Computed values

1. GaN(0001), with three F for every four top Ga atoms, reaction GaCl* + F* + SiCl4(g) → GaCl2* + SiFCl3(g) at a top Ga atom (originally bonded to 3 N and 3 F), 1.40 nm² cell: r2SCAN+rVV10 (remark: not checked against measurements; the polar slab has an unscreened field) ΔE_uptake of the ligand -0.92 eV
2. elementary step SiI2CH2CHCH2* + * → CH2CHCH2* + SiI2* on Si-terminated NiSi2(111): harmonic transition-state theory on rev-vdW-DF2 (remark: this method missed its lab check on barriers; a reactant or product has no intact minimum; further bonds break past the saddle) log₁₀ of the forward rate constant kf (s⁻¹) at 200 °C 4.1, log₁₀ of the forward rate constant kf (s⁻¹) at 300 °C 5.9, log₁₀ of the forward rate constant kf (s⁻¹) at 400 °C 7.2
3. a-Ga2O3, O atom (bonded to 3 Ga; 2.68 Å from the defect) (the lower in coupling of 2 such) at an O vacancy holding one H (charge -1; as H on metal; the missing O was bonded to 3 Ga; nearest metals Ga at 1.1 Å, Ga at 1.6 Å, Ga at 2.5 Å, Ga at 3.1 Å and Ga at 3.4 Å): LAK on r2SCAN geometries (remark: such values missed their lab check; a learned potential made the glass; metals trap two of the electrons, and in HSE06 such forms are almost never as stable as charge +1) electric quadrupole coupling constant C_Q of the O-17 nucleus -5.89 MHz
4. Si4O5N2 (amorphous), reaction Si-N + H2O → Si-OH + H-N of one molecule with one Si-N bond, at one 1.76 Å bond picked as typical, with the attacked Si bonded to 3 O and 1 N, and the leaving N to 3 Si at angles of 111° and 119° to the bond, with the molecule beside it, before it reacts: r2SCAN+rVV10 (remark: a learned potential made the glass) Si···N separation of the attacked centre and the leaving atom 1.76 Å, r(Si_attacked–O_molecule) 3.80 Å, r(O_mol···H_transferred) 0.97 Å, distance of the transferred hydrogen atom from the leaving nitrogen atom 2.76 Å
5. alpha-quartz SiO2 (space group P3221), B on Si's site next to a vacancy of O, charge 0, C1 symmetry, local vibrational mode: the 2nd highest of 4: DFT (r2SCAN) (remark: its lab check passed, but had no case like this) Δω_harm (¹¹B→¹⁰B at defect B) 36.6 1/cm
6. isolated slab with 6 metal-atom layers built from bulk non-polar Pbcn ZrO2 in the (100) orientation, indexed on a 5.0 × 5.6 × 5.2 Å cell, with 1 H2O taken up on each face per 29 Å² cell: one-shot HSE06 on r2SCAN+rVV10 orbitals and geometries (remark: not checked against measurements; the Pbcn crystal isn't quite a minimum; sensitive to the arrangement of H; the k-mesh can miss a band edge) ionization energy averaged over both surfaces 7.69 eV, depth of the conduction band minimum below the vacuum level, averaged over both faces 1.95 eV, theoretical band gap (counting any surface states) 5.74 eV
7. amorphous TiO2, reaction Ti-O + HF → Ti-F + H-O of one molecule with one Ti-O bond, at one 1.79 Å bond picked for a low product, with the attacked Ti bonded to 5 O, and the leaving O to 2 Ti at an angle of 138° to the bond, at the transition state: r2SCAN+rVV10 (remark: a learned potential made the glass; other bonds change too; the attacked bond doesn't fully break) imaginary wavenumber ν̃‡ with the spectator glass atoms fixed 528 1/cm, Ti···O separation of the attacked centre and the leaving atom 1.99 Å, r(Ti_attacked–F_molecule) 2.14 Å, r(F_mol···H_transferred) 1.21 Å, distance of the transferred hydrogen atom from the leaving oxygen atom 1.17 Å
8. tantalum (Ta) (space group Im-3m, cubic), exchange of a solute V atom with a neighboring Ta vacancy, 2.86 Å jump with fractional vector 0.5, 0.5, 0.5: RPBE + a wind-force scattering model (remark: the same calculation in r2SCAN missed its lab check; not relaxed in its magnetic state; its sign is often wrong in transition metals) electron-wind parameter K = ρZ_wind for I ∥ jump vector, counted negative when the wind drives the atom along the electron flow 115 micro-ohm cm
9. heavily doped Ge (Fd-3m) with In substituting for 1.56% of the host atoms (6.8×10²⁰ cm⁻³), periodic array of neutral dopants, at the undoped r2SCAN lattice, no spin-orbit coupling, conduction band edge taken at L: DFT (r2SCAN) (remark: not checked against measurements) cell volume times rms matrix element of the dopant potential between valence states separated by 0.55 Å⁻¹ and lying 0.38 eV from the band edge 93 eV Å³
10. gaseous PHF, name: fluorohydridophosphorus: r2SCAN-D4//ωB97X-D3(BJ) (remark: not checked against measurements) IE_v 9.72 eV, adiabatic ionization energy (AIE) 9.61 eV, E(neutral) − E(anion) with both at the neutral equilibrium geometry 0.78 eV, adiabatic electron affinity (AEA) 0.90 eV, vertical detachment energy of the anion 1.00 eV
11. ordered Hf0.5Zr0.5O2 (space group Pc, monoclinic), V_Zr defect, polar orthorhombic phase, Hf and Zr in alternate (001) planes, charge -1, spin 1/2, about C1 symmetry, nucleus: Hf with 7 O at 2.06 to 2.38 Å, 3.23 Å from the atom with the most spin: r2SCAN on HSE06 geometries (remark: the state is in doubt) integrated spin magnetization in the atom's Voronoi volume -0.003 electrons
12. gaseous HfHCl2⁺, singlet, cation of: dichlorohydridohafnium: ωB97X-D3(BJ) Hf–H interatomic distance 1.795 Å, distance from central Hf to ligand Cl 2.242 Å, Cl-Hf-Cl bond angle 111 °, minimum Cl-Hf-H angle 102 °, largest Cl–Hf–H bond angle 103 °
13. Ti at the Σ11 symmetric tilt grain boundary of bcc Mo with boundary plane (332) and tilt axis [1-10], most stable site, one solute atom per 0.93 nm²: DFT (r2SCAN) minimum Ti-Mo distance from the solute 2.70 Å, Ti solute charge from Bader analysis 1.22 e, Voronoi cell volume of the Ti solute 18.3 Å3
14. gaseous Al(CH3)2(NH2): ωB97X-D3(BJ) μ 0.51 D
15. antipolar Pbca phase of Hf0.5Zr0.5O2 with 6.25% Ge substitution on the cation sublattice, clamped to the polar phase's (001) plane at -3% biaxial strain, in its own lowest orientation, one quasi-random Hf15Zr15Ge2O64 cell: DFT (r2SCAN) (remark: not checked against measurements) ΔE vs. polar Pca21 film -37.7 meV per formula unit
16. the gas-phase dissociative ionization e⁻ + CHBr → CBr + H⁺ + 2 e⁻: CCSD(T)//ωB97X-D3(BJ) (remark: a ground state's spin is unsure; spin-contaminated) thermodynamic energy threshold E_thr at 0 K 16.97 eV